Zn$_{2}$PbGeO$_{6}$ in R3 by PET-OMAD-S (machine-learned potential) -> lowest zone-centre optic mode frequency (negative when imaginary) 104.3 cm^-1
ordered In$_{0.5}$Ga$_{0.5}$S, sheet, same cell size and shape as InGaSe$_{2}$ by DFT-PBE -> mean nearest-neighbor separation 2.451 Å, height difference Δz between the highest and lowest atoms 4.753 Å, average distance from the S site to its 3 nearest neighbors 2.507 Å
ordered W$_{0.5}$Mo$_{0.5}$S$_{2}$ in P-6m2 by DFT (LDA) (remark: without LO-TO splitting) -> highest phonon wavenumber at q = 0 (without LO–TO splitting) 473 cm^-1
ScGa$_{2}$PO$_{7}$ in Cm, under uniaxial strain of +1.5% in the [010] direction by DFT (LDA) -> CBM effective mass 0.46 m0
Co$_{2}$HfSi$_{2}$ in I4/mmm, under uniaxial strain of +1.6% in the [001] direction by DFT-PBEsol -> lowest zone-centre optic mode frequency (negative when imaginary) 140.7 cm^-1
PtAl$_{2}$ in I4/mmm, same cell size and shape as CoAl$_{2}$ by PET-OMat-S (machine-learned potential) -> elastic stiffness constant C$_{11}$ 267.5 GPa, elastic stiffness constant C$_{12}$ 289.6 GPa, elastic stiffness constant C$_{13}$ 300.7 GPa, elastic stiffness constant C$_{33}$ 188.5 GPa, elastic stiffness constant C$_{44}$ 125.4 GPa
rock salt NbC in Fm-3m, pressurized to 1.5 GPa by DFT-PBEsol -> mean density of states in a window of roughly ±0.2 eV centred on E$_{F}$ 0.358 states/eV per atom, mean magnitude of the group velocity on the Fermi surface 8.238 10⁵ m/s
SnSi5C6 in Cm, +1.2% biaxial strain in the (001) plane by DFT-PBEsol -> hole effective mass (harmonic mean over directions) 0.533 m0, strain energy per atom 4.011 meV atom⁻¹, average in-plane stress (tensile positive) 4.699 GPa